Calculated properties

| Formula | Space group | Method | Remark | Result |
|---|---|---|---|---|
| monoclinic BaHf₅Sn₃ | C2/m | r²SCAN | - | largest local moment 0.40 μ_B; spontaneous magnetization 0.00 T; absolute spin polarisation at the Fermi level 0.00 %; lowest energy among non-FM spin configurations, referenced to FM -14 meV per magnetic atom |
| Fe2Ga2Ge3 | P-4m2 | r²SCAN | the magnetic order is undecided | largest local moment 2.73 μ_B; spontaneous magnetization 0.48 T; absolute spin polarisation at the Fermi level 32 %; lowest energy among non-FM spin configurations, referenced to FM 0.0 meV per magnetic atom |
| FeSc2TaS6 | C2/m | r2SCAN+rVV10 | - | largest local moment 2.73 μ_B; spontaneous magnetization 0.00 T; lowest energy among non-FM spin configurations, referenced to FM -77 meV per magnetic atom |
| orthorhombic BaYNiO₄ | Pnma | r2SCAN+U | - | largest local moment 1.00 μ_B; spontaneous magnetization 0.00 T; lowest energy among non-FM spin configurations, referenced to FM -1 meV per magnetic atom |
| triclinic Ag₂Cu₃O₆ | P1̄ | HSE | - | largest local moment 0.67 μ_B; spontaneous magnetization 0.08 T |
| monoclinic LiFeSi₂O₆ | C2 | r2SCAN+U | - | largest local moment 3.83 μ_B; spontaneous magnetization 0.00 T; lowest energy among non-FM spin configurations, referenced to FM -3 meV per magnetic atom |
| tetragonal YV₆W | I4/mmm | r²SCAN | - | largest local moment 1.56 μ_B; spontaneous magnetization 0.00 T; absolute spin polarisation at the Fermi level 0.00 %; lowest energy among non-FM spin configurations, referenced to FM -55 meV per magnetic atom |
| MnSb2Se5 | P1 | r2SCAN+rVV10 | the magnetic order is undecided | largest local moment 3.24 μ_B; spontaneous magnetization 0.17 T; absolute spin polarisation at the Fermi level 95 %; lowest energy among non-FM spin configurations, referenced to FM 0.0 meV per magnetic atom |
| Cu2Sc2O5 | P21/m | r2SCAN+U | - | largest local moment 0.62 μ_B; spontaneous magnetization 0.00 T; lowest energy among non-FM spin configurations, referenced to FM -30 meV per magnetic atom |
| orthorhombic iron tetrafluoride | P2₁2₁2 | r²SCAN | - | largest local moment 2.99 μ_B; spontaneous magnetization 0.00 T; lowest energy among non-FM spin configurations, referenced to FM -12 meV per magnetic atom |
| triclinic NaNiMn₁₂Fe₃W₆O₃₆ | P1 | r2SCAN+U | the magnetic order is undecided | largest local moment 4.18 μ_B; spontaneous magnetization 0.71 T; lowest energy among non-FM spin configurations, referenced to FM -32 meV per magnetic atom |
| triclinic CaVC | P1̄ | r²SCAN | - | largest local moment 0.08 μ_B; spontaneous magnetization 0.01 T; absolute spin polarisation at the Fermi level 1 % |
| monoclinic CuPd₂F₆ | P2₁/c | r²SCAN | - | largest local moment 1.35 μ_B; lowest energy among non-FM spin configurations, referenced to FM -84 meV per magnetic atom |
| Na2Ti5Se8 | C2/m | r²SCAN | - | largest local moment 1.47 μ_B; spontaneous magnetization 0.22 T; absolute spin polarisation at the Fermi level 100 %; lowest energy among non-FM spin configurations, referenced to FM 7.7 meV per magnetic atom |
| Li22Mg5Mn4N18 | P1 | r2SCANh | the magnetic order is undecided | largest local moment 1.61 μ_B; spontaneous magnetization 0.14 T; lowest energy among non-FM spin configurations, referenced to FM 2 meV per magnetic atom |
| triclinic BiCu₃O₄ | P1 | r2SCAN+rVV10 | - | largest local moment 0.58 μ_B; spontaneous magnetization 0.00 T; absolute spin polarisation at the Fermi level 0.00 %; lowest energy among non-FM spin configurations, referenced to FM -28 meV per magnetic atom |
| NaCaGd2Y3O5Br2Cl4 | Cm | r²SCAN | - | largest local moment 6.89 μ_B; spontaneous magnetization 0.00 T; lowest energy among non-FM spin configurations, referenced to FM -33 meV per magnetic atom |
| orthorhombic CuNiFeS₄ | Imma | r2SCAN+rVV10 | - | largest local moment 1.25 μ_B; spontaneous magnetization 0.10 T; absolute spin polarisation at the Fermi level 77 %; lowest energy among non-FM spin configurations, referenced to FM 26.9 meV per magnetic atom |
| triclinic Ni₂MnGeO₆ | P1̄ | r2SCAN+U | - | largest local moment 2.85 μ_B; spontaneous magnetization 0.00 T; lowest energy among non-FM spin configurations, referenced to FM -5 meV per magnetic atom |
| rhombohedral NbCrC₂ | R3̄m | r²SCAN | - | largest local moment 2.02 μ_B; spontaneous magnetization 0.00 T; absolute spin polarisation at the Fermi level 0.00 %; lowest energy among non-FM spin configurations, referenced to FM -15 meV per magnetic atom |
| Ti2MnZnGa4 | P4/mmm | GGA-PBEsol | - | largest local moment 2.06 μ_B; spontaneous magnetization 0.00 T; absolute spin polarisation at the Fermi level 0.00 %; lowest energy among non-FM spin configurations, referenced to FM -32 meV per magnetic atom |
| orthorhombic Li₅Fe₃O₈ | C222 | r2SCAN+U | the magnetic order is undecided | largest local moment 3.86 μ_B; spontaneous magnetization 0.26 T; lowest energy among non-FM spin configurations, referenced to FM -120 meV per magnetic atom |
| monoclinic RuSF₂ | P2₁/c | r2SCAN+rVV10 | the magnetic order is undecided | largest local moment 0.63 μ_B; spontaneous magnetization 0.03 T; absolute spin polarisation at the Fermi level 46 %; lowest energy among non-FM spin configurations, referenced to FM -1 meV per magnetic atom |
| Zr2Mn3Be14 | R-3m | r²SCAN | - | largest local moment 2.63 μ_B; spontaneous magnetization 0.00 T; absolute spin polarisation at the Fermi level 0.00 %; lowest energy among non-FM spin configurations, referenced to FM -161 meV per magnetic atom |